Computed values

Calculations on bcc Rb (+1.6% equibiaxial strain in (001), other strain components zero) with r2SCAN yield a product of resistivity and electron mean free path in the ab plane of 27.08 10⁻¹⁶ Ω m², a c-axis resistivity scaling figure of merit (ρ$_{0λ}$) of 27.24 10⁻¹⁶ Ω m², a strain-induced change in total energy of 0.762 meV atom⁻¹ and a half-trace of the in-plane stress tensor (compression negative) of 0.080 GPa.

In experiments on C (Fd-3m), the electron mass is 0.386 m_e (diamond, single crystal, conductivity, time-resolved cyclotron resonance). With LDA, we obtain for cubic diamond (C) a m$_e$* of 0.40 m0.

Calculations on In$_3$NP$_2$ (P3m1) with SevenNet-0 (machine-learned potential) yield a heat of formation of 0.03 eV per atom.

Calculations on TiW$_2$N$_3$ (P$\bar{6}$m2) with r2SCAN yield a c-axis resistivity scaling figure of merit (ρ$_{0λ}$) of 18.57 10⁻¹⁶ Ω m².